Bi1 Se1 Te1 (space group C2/m), n-type conduction
functional: r2SCAN with spin–orbit coupling
remark: The undoped crystal's own electrons and holes change the coefficient by 10 μV/K or more up to 10¹⁸ per cm³ at 300 K, up to 10¹⁹ at 600 K and up to 10²⁰ at 900 K, and the second set's often at heavier doping and lower temperature too. Those values hang on the gap, and on giving electrons and holes the same relaxation time. r2SCAN usually makes a gap too narrow. HSE06 gives these bands a gap of 0.33 eV
600 K Seebeck coefficient when doped to 1e+18 carriers per cubic centimeter: -3 μV K⁻¹
600 K Seebeck coefficient when doped to 1e+19 carriers per cubic centimeter: -238 μV K⁻¹
600 K Seebeck coefficient when doped to 1e+20 carriers per cubic centimeter: -230 μV K⁻¹
600 K Seebeck coefficient when doped to 1e+21 carriers per cubic centimeter: -88 μV K⁻¹